Task: estimate the MS1 result for Rb4NiO4 in C2/m, #12.
Answer: N(E) within ~0.4 eV of E_F 0.214 states/eV per atom, spin polarization near the Fermi level -62.70 % and maximum atom-resolved spin moment 0.961 μB

Q: What does DFT (PBEsol) give for an iron atom occupying an aluminum lattice site in Pt2CuAl in P4/mmm, #123 (1 out of 8)?
A: The N(E) within ~0.4 eV of E_F is 0.313 states/eV per atom, the spin polarization near the Fermi level is -26.21 %, the net spin magnetic moment per cell is 4.243 μB and the maximum atom-resolved spin moment is 3.291 μB.

Q: What does hybrid DFT (HSE06) give for a neutral aluminum vacancy defect (site 4 of 4) in MnAl5 in P2_1/m, #11 (36 atoms per supercell)?
A: The N(E) within ~0.4 eV of E_F is 0.317 states/eV per atom, the spin polarization near the Fermi level is -10.36 %, the net spin magnetic moment per cell is 15.57 μB and the maximum atom-resolved spin moment is 3.334 μB.

Task: estimate the DFT-LDA result for a nickel atom occupying an aluminum lattice site in C11b Cr2Al in I4/mmm, #139 (Ni doping level: 20%).
Answer: N(E) within ~0.4 eV of E_F 0.900 states/eV per atom

Task: estimate the hybrid DFT (HSE06) result for VNi in Pnma, #62.
Answer: N(E) within ~0.4 eV of E_F 0.572 states/eV per atom

Q: What does DFT (PBEsol) give for Ba6GaBiSb in P-6, #174?
A: The N(E) within ~0.4 eV of E_F is 1.014 states/eV per atom and the mixing energy relative to Ba6GaSb2 and Ba6GaBi2 in the P-62m structure is 0.294 meV per atom.

Task: estimate the MS0 result for an indium atom occupying a magnesium lattice site in MgRh2 in Fd-3m, #227 (1 out of 8).
Answer: N(E) within ~0.4 eV of E_F 0.865 states/eV per atom

Q: What does DFT (r2SCAN) give for Ti4Co7Ge6 in Im-3m, #229?
A: The N(E) within ~0.4 eV of E_F is 0.736 states/eV per atom.

Q: What does r2SCAN+SOC give for a neutral iridium vacancy defect in Mg4IrRh3 in R-3m, #166 (32 atoms per supercell)?
A: The N(E) within ~0.4 eV of E_F is 0.699 states/eV per atom.

Task: estimate the DFT (r2SCAN) result for In in I4/mmm, #139.
Answer: N(E) within ~0.4 eV of E_F 0.398 states/eV per atom

Task: estimate the hybrid DFT (HSE06) result for La6Ge3I5 in P-1.
Answer: N(E) within ~0.4 eV of E_F 0.206 states/eV per atom

Task: estimate the TASK result for a neutral native sulfur interstitial in Y5S7 in C2/m, #12 (36 atoms per supercell).
Answer: N(E) within ~0.4 eV of E_F 0.090 states/eV per atom

Task: estimate the DFT (r2SCAN) result for Ba2CuAuO4 in P4/mmm, #123.
Answer: N(E) within ~0.4 eV of E_F 0.629 states/eV per atom

Q: What does HSEsol give for Mo2ZnO4 in P-1, #2?
A: The N(E) within ~0.4 eV of E_F is 0.140 states/eV per atom.

Q: What does DFT (r2SCAN) give for a neutral platinum antisite on the tin site in NbPt6Sn in P4/mmm, #123 (32 atoms per supercell)?
A: The N(E) within ~0.4 eV of E_F is 0.511 states/eV per atom.

Task: estimate the hybrid DFT (HSE06) result for a selenium atom occupying a tellurium lattice site in Zr3Te in P4/mmm, #123 (1 out of 8).
Answer: N(E) within ~0.4 eV of E_F 0.628 states/eV per atom

Task: estimate the DFT (PBEsol) result for a neutral H interstitial in W3CrCN3 in P3m1 (32-atom cell).
Answer: N(E) within ~0.4 eV of E_F 0.517 states/eV per atom

Task: estimate the DFT (r2SCAN) result for C substituting for P in BaGaP2O8 in C2/m (1 in 8) (remark: doubtful: the average over energy may be far from the value at the Fermi level itself, and can even change the other way).
Answer: N(E) within ~0.4 eV of E_F 0.650 states/eV per atom

Task: estimate the r2SCAN+rVV10+SOC result for CaIrNiP2 in I-4m2, #119.
Answer: N(E) within ~0.4 eV of E_F 0.576 states/eV per atom

Task: estimate the optPBE-vdW result for Pd4Fe3Pt5Co4Ni4 in I4mm.
Answer: N(E) within ~0.4 eV of E_F 1.248 states/eV per atom, spin polarization near the Fermi level -30.64 % and maximum atom-resolved spin moment 2.825 μB

Q: What does DFT (PBEsol) give for a neutral nickel antisite on the copper site (next to 8 Co, 2 Cu and 2 Ni) in Co5Ni3Cu2 in Pm, #6 (40 atoms per supercell) (remark: doubtful: it relaxed to a cell whose proportions differ from the given one's by over 8%)?
A: The N(E) within ~0.4 eV of E_F is 1.082 states/eV per atom, the spin polarization near the Fermi level is -66.20 %, the net spin magnetic moment per cell is 40.92 μB and the maximum atom-resolved spin moment is 1.717 μB.

Task: estimate the hybrid DFT (HSE06) result for a copper atom occupying a silver lattice site (next to 10 Ag and 2 Sn) in Ag5Sn in R32, #155 (1 out of 20).
Answer: N(E) within ~0.4 eV of E_F 0.248 states/eV per atom

Task: estimate the DFT (PBEsol) result for a nickel atom occupying an arsenic lattice site (site 1 of 3) in Mo4As3P in Pm, #6 (1 out of 12).
Answer: N(E) within ~0.4 eV of E_F 0.616 states/eV per atom

Q: What does DFT (r2SCAN) give for ZrVCo in Imma, #74?
A: The N(E) within ~0.4 eV of E_F is 0.996 states/eV per atom.

Q: What does DFT (PBEsol) give for Hf3TiCrN4 in Cm, #8?
A: The N(E) within ~0.4 eV of E_F is 0.347 states/eV per atom, the spin polarization near the Fermi level is -12.43 %, the maximum atom-resolved spin moment is 0.396 μB and the mixing energy relative to Ti4CrN4 and Hf4CrN4 in the I4/m structure is 19.02 meV per atom.

Task: estimate the optB86b-vdW result for an iodine atom occupying a tellurium lattice site (6-fold site) in Sb8Te3 in C2/m, #12 (1 out of 9).
Answer: N(E) within ~0.4 eV of E_F 0.333 states/eV per atom

Task: estimate the rev-vdW-DF2 result for Pd4Se3S5 in P3m1, #156.
Answer: N(E) within ~0.4 eV of E_F 0.354 states/eV per atom

Q: What does MGGAC give for a neutral H interstitial in Sr2PdGa3 in P-6m2 (24-atom cell)?
A: The N(E) within ~0.4 eV of E_F is 0.486 states/eV per atom.

Q: What does DFT (PBEsol) give for a tungsten atom occupying a zirconium lattice site in Zr2Si in I4/mcm, #140 (1 out of 16)?
A: The N(E) within ~0.4 eV of E_F is 0.534 states/eV per atom.

Q: What does DFT (PBEsol) give for Sc3HfPt12 in P4/mmm, #123?
A: The N(E) within ~0.4 eV of E_F is 0.519 states/eV per atom.

Q: What does DFT (r2SCAN) give for a neutral hydrogen interstitial in BaSrCaFeO6 in F-43m, #216 (30 atoms per supercell)?
A: The N(E) within ~0.4 eV of E_F is 0.284 states/eV per atom, the spin polarization near the Fermi level is -80.41 %, the net spin magnetic moment per cell is 11 μB and the maximum atom-resolved spin moment is 2.417 μB.

Task: estimate the optB88-vdW result for a zirconium atom occupying a hafnium lattice site (10-fold site) in Hf2PtGa2 in C2/m, #12 (1 out of 12).
Answer: N(E) within ~0.4 eV of E_F 0.607 states/eV per atom